{"compound": "amorphous InGaZnO_x (In/Ga/Zn molar ratio 3/1/2)", "system": "Ga atom (bonded to 5 O; to 4 O without the defect; 3.33 Å from the defect) at an O vacancy holding one H (charge +1; as H on metal; the missing O was bonded to 4 In; nearest metals In at 2.0 Å, In at 2.3 Å, In at 2.4 Å, In at 2.4 Å and In at 3.4 Å)", "method": "r²SCAN", "remark": "such values missed their lab check; a learned potential made the glass; the structure isn't a minimum in HSE06; includes a lasting rearrangement of the glass; the sign means little, as η is near 1", "C_Q(⁷¹Ga) [MHz]": 22.6, "electric-field-gradient (EFG) asymmetry η": 0.98}
{"compound": "bare Ru(0001)", "system": "C atom (in C9H9O3Ru; bonded to 2 H, C and Ru) of the adsorbed product of the step Ru(dmbd)(CO)3 → C9H9O3Ru* + H* (Ru(dmbd)(CO)3 dissociates at a C-H bond of one of the diene's methyls; dmbd = 2,3-dimethylbutadiene), coverage 0.99 per nm²", "method": "PBEsol ΔSCF on r2SCAN+rVV10 geometries", "remark": "not checked against measurements; the product may have lower forms", "core-level C 1s binding-energy shift (relative to C bonded to 2 H, C and Ru in gaseous Ru(dmbd)(CO)3, after adding the adsorbate-free surface's work function) [eV]": -0.48}
{"compound": "the reaction SiF3CH3* → CH3* + SiF3* on W(110)", "method": "r2SCAN+rVV10//rev-vdW-DF2", "remark": "not checked against measurements", "reaction energy with each species adsorbed separately [eV]": -1.38}
{"compound": "reaction of Si(CH3)(OSiH3)3 with S(O)2(OH)(OOH) in water to give Si(OCH3)(OSiH3)3 and H2SO4", "system": "undissociated molecules at 1 mol/L in pure water, no explicit solvent", "method": "LC-ωPBE-D3(BJ)/SMD//B3LYP-D4", "remark": "checked against only a few measurements", "reaction free energy at 25 °C [kJ mol⁻¹]": -347.2}
{"compound": "gas-phase dissociative ionization e⁻ + GaMe(OEt) → Ga(OEt)⁺ + CH3 + 2 e⁻", "method": "ωB97M-V//ωB97X-D3(BJ)", "remark": "not checked against measurements", "thermochemical threshold at 0 K [eV]": 9.64}
{"compound": "ScAu2", "space_group": "I4/mmm", "system": "r2SCAN structure", "method": "HSE06 + Boltzmann transport with a constant mean free path", "remark": "the same calculation in r2SCAN missed its lab check; the mean Hall coefficient's sign depends on the scattering that is assumed", "ordinary RH (B ∥ a, B → 0, 295 K) [×10⁻¹⁰ m³/C]": -1.18, "ordinary Hall coefficient R0 in the low-field limit (T = 295 K, H ∥ c, negative for electrons) [×10⁻¹⁰ m³/C]": 3.34, "ordinary RH at 295 K (low-field limit, directional average, negative if electron-like) [×10⁻¹⁰ m³/C]": 0.329}
{"compound": "addition WO2Cl2(g) + N2H4(g) → WO(NH2NH)(OH)Cl2(g)", "method": "PW6B95-D3(BJ)//ωB97X-D3(BJ)", "remark": "not checked against measurements", "298 K reaction enthalpy [kJ mol⁻¹]": -65.2}
{"compound": "wz-GaN:Be,Zr with 16.7% Be and 16.7% Zr as percentages of all cation sites", "system": "stress-free, one quasi-random Ga32Be8Zr8N48 cell, single domain", "method": "DFT-LDA", "remark": "the same calculation in r2SCAN+rVV10 missed its lab check", "piezoelectric modulus d33 [pm/V]": 12.4, "piezoelectric modulus d31 [pm/V]": -5.0, "piezoelectric modulus d15 [pm/V]": -3.0, "d33,f with in-plane substrate clamping, along c [pm/V]": 7.88}